First-principles data

crystal, symmetry, system, functional, remark, result
Au₂S (gold(I) sulfide), "Pn3̄m, No. 224", treated as non-magnetic, r2SCAN+rVV10, -, formation energy per atom -0.03 eV atom⁻¹
DyNiPtO4, P-1, -, r2SCAN+U, -, volume 11.3 Å³ per atom
NaTlRhMo2O3(PO4)3, P21/m, -, r2SCAN+U, -, formation energy per atom -2.08 eV atom⁻¹
AgMnSbO₄F₂, "P2₁/c, No. 14", -, r2SCAN+U+rVV10, -, calculated band gap 1.42 eV
SnVO₂, "P1, No. 1", -, r2SCAN+U+rVV10, -, maximum on-site magnetic moment 1.50 μ_B; saturation magnetic polarisation Js 0.05 T; abs((N_↑ − N_↓)/(N_↑ + N_↓)) at EF 1 %; min(E_non-FM) − EFM -10 meV per magnetic atom
Cs2AgBi, Cmcm, -, r2SCAN+rVV10, -, shear elastic modulus 5 GPa; tensile modulus 13 GPa
CoF3, Pnma, -, derived from the RPA on the spins' coupling (on r2SCAN+U's orbitals), -, energy gain of the best antiparallel spin arrangement over parallel alignment in the random phase approximation 109 meV per magnetic atom
NiPdF₄, "P2₁/c, No. 14", -, r2SCAN, -, maximum on-site magnetic moment 1.70 μ_B; saturation magnetic polarisation Js 0.00 T; min(E_non-FM) − EFM -41 meV per magnetic atom
Fe₃Ti₂SiO₁₀, "P1, No. 1", -, r2SCAN+U, -, maximum on-site magnetic moment 3.98 μ_B; saturation magnetic polarisation Js 0.00 T; min(E_non-FM) − EFM -39 meV per magnetic atom
Cu₅RuO₄, "Pmmm, No. 47", -, r2SCAN, the magnetic order is undecided, maximum on-site magnetic moment 1.34 μ_B; saturation magnetic polarisation Js 0.00 T; abs((N_↑ − N_↓)/(N_↑ + N_↓)) at EF 0.00 %; min(E_non-FM) − EFM -3 meV per magnetic atom
Tb₂CdGe₂ (310), "P4/mbm, No. 127", -, r2SCAN, -, surface formation energy 1.16 J/m2
Au5Ge3F, P-62m, -, r2SCAN, -, formation energy per atom -0.11 eV atom⁻¹